Computed values

With r2SCAN meta-GGA, we obtain for hexagonal Au1 Ge1 Sr1 (space group P-6m2) an Au 5d PDOS per atom integrated over occupied states of 9.7, a band center ε_5d − EF of occupied Au states of -4.85 eV, a Ge 4s PDOS per atom integrated over occupied states of 1.7, a band center ε_4s − EF of occupied Ge states of -8.28 eV, a Ge 4p PDOS per atom integrated over occupied states of 3.6 and a band center ε_4p − EF of occupied Ge states of -2.19 eV.
With r2SCAN meta-GGA, we obtain for orthorhombic Ba1 Ga2 Sn4 (space group Cmmm) a Ga quadrupolar coupling constant CQ (absolute value) of 14.2 MHz and a highest nuclear quadrupole resonance frequency of gallium of 7.69 MHz.
Calculations on tetragonal Au3 In1 Zr4 (space group P4/mmm) with r2SCAN meta-GGA yield an interband contribution to ε2 at 0.5 eV of 78, an interband contribution to ε2 at 0.75 eV of 47, an interband contribution to ε2 at 1 eV of 27, an interband contribution to ε2 at 1.25 eV of 20, an interband contribution to ε2 at 1.5 eV of 13 and an interband contribution to ε2 at 2 eV of 11.
Calculations on monoclinic Fe2 O7 Ta2 (space group C2/m) with r2SCAN+U yield a ΔE_hull of 84 meV/atom, a volumetric mass density of 6.34 g/cc and a formation energy per atom including spin-orbit coupling of -2.523 eV per atom.